Relaxed structures from a DFT study of Si on P's site at the P core of the 30° Shockley partial in AlP (F-43m)

They can include metastable forms and reference structures, such as a clean host or a free molecule. Learned potentials proposed many of the starting structures, and made any amorphous part.

The defect in the dipole's cell (Al288P287Si, charge -1), relaxed in r2SCAN:
576
Lattice="20.7067 -18.9869 0.9243 19.6401 18.9869 -0.847 0 0 15.4947" pbc="T T T"
P 12.066 9.084 -0.364
Al 27.732 9.861 -0.304
P 16.605 5.931 -0.2
P 23.318 5.908 -0.172
Al 18.846 6.708 -0.169
Al 25.548 6.692 -0.226
P 18.817 9.077 -0.182
P 25.51 9.055 -0.228
Al 14.319 9.865 -0.247
Al 21.056 9.862 -0.177
P 14.345 12.241 -0.223
Al 23.29 13.02 -0.172
Al 23.389 3.541 -0.117
P 21.056 12.232 -0.142
Al 16.595 13.028 -0.15
P 16.658 15.4 -0.062
P 23.305 15.392 -0.098
Al 14.701 0.419 0.036
Al 21.28 0.384 0.026
Al 18.909 16.206 -0.042
P 12.553 -0.418 0.124
Al 25.949 -2.759 0.216
Al 12.566 -2.806 0.267
P 28.295 -6.704 0.369
Al 10.365 -6.113 0.448
P 30.561 -3.472 0.36
Al 30.541 -5.866 0.457
Si 10.418 -3.778 0.466
P 8.09 -6.788 0.575
Al 5.888 -2.795 0.684
Al 32.832 -2.722 0.793
P 5.929 -0.407 0.814
Al 3.777 0.427 0.922
P 39.809 -0.405 1.025
Al 37.59 0.395 1.088
P 33.004 -0.368 1.177
P 4.084 2.786 1.162
Al 6.36 3.557 1.227
P 6.418 5.931 1.326
Al 33.315 3.612 1.416
P 33.353 5.972 1.455
Al 8.681 6.688 1.498
P 9.239 -0.577 1.615
P 11.03 2.719 1.607
P 31.087 2.918 1.57
P 13.215 5.921 1.647
Al 28.885 6.758 1.599
P 28.87 9.113 1.616
Al 10.942 9.9 1.552
Al 13.268 3.548 1.718
P 26.674 5.922 1.705
Al 15.464 6.707 1.724
P 15.449 9.079 1.701
Al 24.405 9.858 1.716
P 24.398 12.226 1.749
P 29.005 -0.42 1.848
P 17.799 2.762 1.823
P 24.512 2.756 1.825
Al 20.034 3.546 1.834
Al 26.734 3.551 1.76
P 19.967 5.916 1.775
Al 22.202 6.702 1.765
P 22.171 9.071 1.756
Al 17.695 9.865 1.753
P 17.709 12.237 1.789
Al 19.95 13.028 1.804
Al 24.648 0.387 1.934
P 19.999 15.401 1.888
Al 22.238 16.204 1.865
P 15.727 -0.397 2.026
P 22.424 -0.407 1.966
Al 11.35 0.378 1.969
Al 17.943 0.395 1.98
P 18.092 -16.217 2.128
Al 20.324 -15.417 2.09
P 20.332 -3.559 2.103
Al 15.864 -2.771 2.144
Al 22.564 -2.773 2.105
P 20.392 -13.044 2.166
Al 22.632 -12.254 2.175
Al 15.937 -12.235 2.224
P 15.941 -9.868 2.248
P 22.655 -9.88 2.201
Al 18.171 -9.083 2.204
Al 24.899 -9.094 2.244
P 18.151 -6.714 2.187
P 24.893 -6.721 2.215
Al 20.384 -5.929 2.171
P 13.665 -3.563 2.235
P 27.097 -3.558 2.19
Al 29.337 -2.732 2.228
Al 31.064 0.644 2.171
Al 13.662 -5.933 2.266
Al 27.137 -5.927 2.283
Al 9.216 -2.906 2.307
P 29.408 -9.908 2.381
Al 11.477 -9.123 2.39
P 11.462 -6.782 2.422
P 31.668 -6.696 2.425
Al 6.988 -5.969 2.512
Al 33.928 -5.937 2.628
P 6.975 -3.605 2.589
Al 7.252 0.402 2.615
P 33.982 -3.565 2.713
Al 36.251 -2.782 2.805
P 2.748 -0.405 2.87
Al 0.538 0.403 2.925
P 36.466 -0.415 3.002
Al 34.245 0.363 3.101
P 7.538 2.727 3.149
P 34.392 2.754 3.319
Al 32.243 6.735 3.417
Al 9.823 3.462 3.477
Al 30.033 3.678 3.543
P 9.818 5.859 3.463
P 29.994 6.025 3.531
P 12.065 9.081 3.511
Al 12.063 6.693 3.562
Al 25.557 6.714 3.645
P 25.528 9.083 3.643
Al 14.317 9.869 3.627
Al 27.756 9.891 3.562
P 14.405 2.752 3.694
P 27.855 2.757 3.687
Al 16.654 3.541 3.742
P 16.594 5.913 3.675
P 23.328 5.919 3.7
Al 18.838 6.7 3.706
P 18.817 9.072 3.692
Al 21.056 9.863 3.697
P 14.337 12.246 3.653
P 21.065 12.237 3.731
Al 16.588 13.029 3.727
Al 23.303 13.03 3.699
Al 27.965 0.371 3.82
P 21.165 2.757 3.779
Al 23.391 3.549 3.754
P 16.641 15.401 3.818
P 23.343 15.408 3.78
Al 18.889 16.203 3.835
P 19.09 -0.403 3.91
P 25.741 -0.407 3.901
Al 14.533 0.387 3.926
Al 21.305 0.389 3.892
P 21.431 -16.21 4.021
Al 23.679 -15.413 4.03
Al 19.214 -2.772 4.036
P 12.275 -0.411 4.039
Al 16.973 -15.424 4.078
P 17.04 -13.046 4.147
P 23.751 -13.04 4.115
Al 19.272 -12.252 4.11
P 19.289 -9.878 4.138
Al 21.527 -9.09 4.135
P 21.513 -6.718 4.115
Al 17.031 -5.933 4.128
Al 23.754 -5.934 4.139
P 16.998 -3.564 4.073
P 23.702 -3.564 4.064
Al 12.482 -2.783 4.135
Al 25.941 -2.766 4.097
Al 26.001 -12.253 4.178
P 26.034 -9.876 4.193
Al 14.826 -9.089 4.198
P 14.806 -6.725 4.185
P 28.299 -6.698 4.243
P 30.574 -3.461 4.229
P 12.61 -9.903 4.293
Al 28.286 -9.087 4.294
Al 10.311 -5.908 4.319
Al 30.545 -5.861 4.329
P 8.096 -6.732 4.442
P 10.246 -3.501 4.363
Al 5.945 -2.79 4.555
P 6.225 -0.41 4.638
Al 32.866 -2.75 4.655
Al 3.964 0.394 4.768
Al 31.127 0.643 4.763
P 39.747 -0.407 4.91
Al 37.533 0.397 4.977
P 4.117 2.767 5.027
P 33.195 -0.43 5.071
Al 6.381 3.544 5.083
P 6.427 5.922 5.189
Al 33.339 3.615 5.283
P 33.364 5.973 5.336
Al 8.684 6.687 5.366
Al 10.941 9.901 5.424
P 10.982 2.682 5.506
P 31.13 2.898 5.457
P 13.202 5.898 5.524
Al 28.881 6.77 5.48
P 28.868 9.126 5.49
Al 13.242 3.518 5.602
Al 26.726 3.557 5.61
P 19.968 5.914 5.648
P 26.671 5.93 5.575
Al 15.454 6.694 5.597
Al 22.204 6.7 5.637
P 15.444 9.07 5.572
P 22.171 9.07 5.629
Al 17.691 9.859 5.626
Al 24.406 9.854 5.59
P 24.393 12.222 5.626
P 17.802 2.758 5.693
P 24.505 2.758 5.695
Al 20.036 3.545 5.706
P 17.709 12.232 5.658
Al 19.95 13.027 5.674
Al 22.235 16.21 5.726
P 15.737 -0.407 5.835
P 29.184 -0.356 5.753
Al 17.952 0.391 5.821
Al 24.62 0.389 5.819
P 19.999 15.401 5.753
P 22.405 -0.409 5.85
P 18.078 -16.216 6.002
Al 20.313 -15.415 5.965
P 20.388 -13.042 6.04
Al 22.627 -12.246 6.049
Al 20.385 -5.931 6.048
P 20.333 -3.561 5.987
Al 15.849 -2.778 5.986
Al 22.563 -2.774 5.985
Al 15.945 -12.234 6.099
P 15.946 -9.867 6.129
P 22.656 -9.874 6.075
Al 18.175 -9.084 6.082
Al 24.902 -9.087 6.12
P 18.153 -6.715 6.068
P 24.901 -6.712 6.089
Al 13.677 -5.949 6.122
P 13.634 -3.58 6.055
P 27.122 -3.537 6.061
Al 29.367 -2.696 6.101
Al 11.235 0.365 6.059
Al 11.472 -9.112 6.217
P 11.456 -6.754 6.21
Al 27.148 -5.913 6.156
P 29.409 -9.909 6.252
P 31.665 -6.696 6.298
Al 6.982 -5.986 6.402
Al 9.201 -2.899 6.412
Al 33.924 -5.936 6.511
P 6.972 -3.625 6.486
P 33.97 -3.563 6.61
Al 36.237 -2.776 6.689
P 2.771 -0.397 6.672
Al 7.117 0.414 6.711
Al 0.554 0.404 6.752
P 36.429 -0.407 6.915
Al 34.209 0.41 7.037
P 7.503 2.754 7.043
P 9.204 -0.585 7.086
P 34.399 2.78 7.204
P 9.81 5.869 7.339
Al 32.235 6.756 7.284
Al 9.801 3.477 7.369
Al 30.01 3.637 7.392
P 29.999 5.999 7.394
Al 12.059 6.694 7.436
P 12.065 9.082 7.383
Al 27.746 9.874 7.443
P 16.599 5.921 7.547
Al 25.553 6.702 7.522
P 25.521 9.071 7.519
Al 14.318 9.864 7.5
P 14.344 12.239 7.524
Al 27.987 0.418 7.637
P 14.428 2.755 7.564
P 27.825 2.782 7.551
Al 23.391 3.545 7.631
Al 16.665 3.553 7.612
P 23.322 5.914 7.576
Al 18.842 6.703 7.578
P 18.816 9.073 7.565
Al 21.055 9.86 7.57
P 21.055 12.231 7.605
Al 16.594 13.027 7.598
Al 23.288 13.018 7.575
P 23.303 15.39 7.649
P 25.769 -0.397 7.748
P 21.161 2.754 7.656
P 16.654 15.399 7.685
Al 18.902 16.206 7.705
P 19.053 -0.401 7.79
Al 14.69 0.397 7.783
Al 21.28 0.385 7.773
P 21.437 -16.21 7.886
Al 23.686 -15.415 7.891
P 16.963 -3.557 7.939
P 23.713 -3.559 7.935
Al 19.19 -2.77 7.906
P 12.528 -0.448 7.873
Al 16.982 -15.418 7.959
P 17.045 -13.043 8.023
P 23.753 -13.042 7.979
Al 19.275 -12.25 7.987
Al 26.006 -12.264 8.045
P 19.295 -9.878 8.013
Al 21.531 -9.089 8.01
P 21.519 -6.717 7.989
Al 17.02 -5.929 8.002
Al 23.759 -5.929 8.012
Al 12.556 -2.827 8.016
Al 25.952 -2.758 7.963
P 26.035 -9.884 8.065
Al 14.816 -9.085 8.072
P 14.791 -6.716 8.065
P 28.295 -6.704 8.117
P 30.561 -3.472 8.108
P 12.584 -9.864 8.158
Al 28.285 -9.092 8.167
Al 10.365 -6.082 8.196
Al 30.541 -5.867 8.205
P 10.397 -3.757 8.203
P 8.101 -6.758 8.32
Al 5.881 -2.797 8.432
Al 32.831 -2.723 8.54
P 5.931 -0.41 8.563
Al 3.775 0.427 8.67
P 39.808 -0.405 8.772
Al 37.588 0.395 8.835
P 33.004 -0.368 8.925
P 4.087 2.785 8.909
Al 6.365 3.551 8.974
P 6.419 5.925 9.073
Al 33.316 3.609 9.161
P 33.356 5.969 9.198
Al 8.681 6.686 9.246
P 31.087 2.918 9.317
Al 28.887 6.763 9.346
Al 10.941 9.899 9.299
P 9.252 -0.594 9.361
P 11.028 2.712 9.355
P 13.214 5.917 9.394
P 15.448 9.077 9.448
P 28.871 9.121 9.365
Al 13.268 3.543 9.468
Al 26.735 3.554 9.506
P 19.967 5.915 9.522
P 26.675 5.927 9.452
Al 15.463 6.704 9.472
Al 22.203 6.702 9.512
P 22.172 9.072 9.503
Al 17.693 9.863 9.501
Al 24.407 9.859 9.465
P 17.707 12.235 9.535
P 24.398 12.227 9.496
P 29.005 -0.42 9.595
P 17.797 2.759 9.57
P 24.513 2.758 9.572
Al 20.033 3.545 9.581
Al 19.948 13.027 9.552
P 19.992 15.401 9.633
Al 22.229 16.205 9.609
P 22.425 -0.406 9.712
Al 11.358 0.378 9.732
Al 17.94 0.392 9.727
Al 24.648 0.389 9.681
Al 20.324 -15.417 9.838
P 20.334 -3.56 9.847
P 15.72 -0.4 9.775
P 18.092 -16.217 9.876
P 20.392 -13.044 9.914
Al 22.632 -12.254 9.922
P 22.656 -9.881 9.949
P 18.153 -6.716 9.934
Al 20.386 -5.929 9.917
P 27.097 -3.558 9.938
Al 15.85 -2.772 9.88
Al 22.566 -2.772 9.851
Al 31.064 0.643 9.917
Al 15.939 -12.237 9.971
P 15.944 -9.87 9.995
Al 18.174 -9.085 9.951
Al 24.899 -9.094 9.991
P 24.893 -6.721 9.963
Al 13.674 -5.944 10.018
Al 27.138 -5.927 10.03
P 13.634 -3.571 9.977
Al 9.23 -2.904 10.049
Al 29.337 -2.732 9.975
P 29.408 -9.91 10.128
Al 11.472 -9.108 10.126
P 11.455 -6.748 10.16
P 31.667 -6.697 10.172
Al 6.987 -5.975 10.272
P 6.995 -3.61 10.318
Al 33.928 -5.937 10.375
Al 7.242 0.392 10.375
P 33.981 -3.565 10.461
Al 36.249 -2.782 10.553
P 2.745 -0.405 10.616
P 36.465 -0.414 10.75
Al 0.536 0.404 10.671
Al 34.244 0.363 10.849
P 7.543 2.718 10.895
P 34.392 2.754 11.066
Al 9.827 3.46 11.231
P 9.818 5.857 11.21
Al 32.243 6.735 11.154
Al 30.033 3.678 11.289
P 29.994 6.026 11.276
Al 12.063 6.692 11.31
P 12.065 9.08 11.258
Al 27.756 9.892 11.318
P 14.406 2.753 11.443
P 27.855 2.757 11.434
P 16.594 5.913 11.422
P 23.328 5.919 11.447
Al 25.557 6.715 11.393
P 18.817 9.073 11.438
P 25.528 9.083 11.392
Al 14.316 9.869 11.374
Al 21.057 9.863 11.444
P 14.337 12.246 11.4
P 21.165 2.757 11.526
Al 16.654 3.542 11.491
Al 23.391 3.549 11.501
Al 18.838 6.7 11.453
P 21.066 12.236 11.477
Al 16.588 13.029 11.474
Al 23.303 13.03 11.45
P 23.341 15.408 11.513
P 25.741 -0.407 11.648
Al 21.304 0.389 11.638
Al 27.965 0.371 11.566
P 16.641 15.401 11.566
Al 18.889 16.204 11.583
P 19.089 -0.403 11.656
Al 14.534 0.389 11.682
P 21.431 -16.209 11.769
Al 16.973 -15.423 11.825
Al 23.679 -15.413 11.778
P 16.994 -3.563 11.804
P 23.701 -3.564 11.811
Al 19.211 -2.772 11.775
Al 25.94 -2.766 11.844
P 12.277 -0.409 11.798
P 17.04 -13.046 11.895
P 23.751 -13.04 11.862
Al 19.271 -12.252 11.858
Al 26.001 -12.254 11.924
P 19.289 -9.878 11.886
P 26.034 -9.876 11.94
Al 14.827 -9.09 11.944
Al 21.526 -9.09 11.882
P 14.807 -6.725 11.938
P 21.513 -6.718 11.863
Al 17.03 -5.933 11.873
Al 23.754 -5.933 11.886
Al 12.487 -2.782 11.905
P 12.61 -9.903 12.021
Al 28.286 -9.087 12.042
P 28.299 -6.699 11.99
P 30.574 -3.461 11.977
Al 10.313 -5.909 12.09
Al 30.545 -5.861 12.077
P 10.251 -3.504 12.074
P 8.097 -6.731 12.198
Al 5.943 -2.79 12.298
Al 32.866 -2.75 12.403
P 6.222 -0.41 12.391
Al 3.962 0.395 12.515
Al 31.127 0.643 12.51
P 39.746 -0.407 12.657
Al 37.532 0.397 12.725
P 33.195 -0.429 12.819
P 4.117 2.768 12.773
Al 6.381 3.544 12.83
P 6.427 5.922 12.933
Al 33.338 3.618 13.029
P 33.361 5.977 13.079
Al 8.685 6.687 13.113
P 31.129 2.899 13.203
Al 28.88 6.767 13.227
P 28.868 9.119 13.239
Al 10.941 9.901 13.171
P 10.984 2.685 13.255
P 13.203 5.902 13.271
P 26.669 5.926 13.322
Al 15.455 6.697 13.345
P 15.445 9.072 13.319
Al 24.404 9.855 13.34
P 17.805 2.762 13.441
P 24.504 2.757 13.442
Al 13.244 3.522 13.351
Al 26.725 3.554 13.357
P 19.969 5.916 13.395
Al 22.204 6.701 13.384
P 22.17 9.069 13.376
Al 17.692 9.86 13.373
P 17.71 12.233 13.405
P 24.394 12.221 13.374
Al 19.952 13.028 13.421
P 29.184 -0.356 13.5
Al 20.039 3.546 13.453
P 20.003 15.402 13.498
Al 22.242 16.209 13.471
P 15.744 -0.402 13.585
P 22.404 -0.409 13.596
Al 17.956 0.394 13.568
Al 24.619 0.388 13.566
P 18.077 -16.215 13.749
Al 20.313 -15.415 13.713
P 20.328 -3.56 13.73
Al 15.861 -2.776 13.726
Al 22.56 -2.775 13.73
P 20.387 -13.041 13.788
Al 15.943 -12.232 13.846
Al 22.627 -12.246 13.797
P 22.656 -9.873 13.822
Al 18.172 -9.082 13.829
P 18.15 -6.713 13.815
P 24.901 -6.712 13.836
Al 20.382 -5.93 13.795
P 13.662 -3.573 13.799
P 27.121 -3.537 13.809
Al 29.366 -2.696 13.848
Al 11.228 0.367 13.825
P 15.943 -9.865 13.877
Al 24.901 -9.087 13.867
P 11.466 -6.789 13.949
Al 13.667 -5.942 13.874
Al 27.147 -5.913 13.903
P 29.41 -9.909 13.999
Al 11.477 -9.129 13.954
P 31.666 -6.695 14.046
Al 6.985 -5.977 14.165
P 6.951 -3.619 14.218
Al 9.195 -2.907 14.161
Al 33.925 -5.935 14.259
P 33.971 -3.563 14.358
Al 36.238 -2.775 14.438
P 2.77 -0.397 14.419
Al 0.554 0.403 14.499
Al 7.124 0.426 14.465
P 36.428 -0.406 14.663
P 9.197 -0.575 14.83
Al 34.208 0.413 14.785
P 7.498 2.767 14.791
P 34.397 2.783 14.951
Al 32.235 6.754 15.032
Al 9.8 3.478 15.116
Al 30.01 3.635 15.139
P 9.811 5.872 15.086
P 29.999 5.995 15.141
Al 12.06 6.696 15.183
P 14.441 2.775 15.311
P 27.825 2.78 15.298
Al 27.987 0.416 15.384
P 21.16 2.752 15.403
Al 16.674 3.564 15.359
P 19.054 -0.401 15.538
P 25.767 -0.398 15.496
P 21.437 -16.21 15.633
Al 23.686 -15.415 15.638
Al 16.981 -15.417 15.707
P 23.753 -13.041 15.726
Al 19.274 -12.249 15.734
P 21.517 -6.717 15.736
Al 17.015 -5.925 15.749
P 16.967 -3.555 15.687
P 23.71 -3.559 15.682
Al 19.191 -2.77 15.653
P 17.043 -13.042 15.771
Al 26.006 -12.264 15.791
P 19.293 -9.877 15.76
P 26.035 -9.884 15.811
Al 14.811 -9.081 15.82
Al 21.529 -9.088 15.758
P 14.787 -6.713 15.813
Al 23.757 -5.929 15.759
P 12.583 -9.87 15.905
Al 28.285 -9.092 15.914
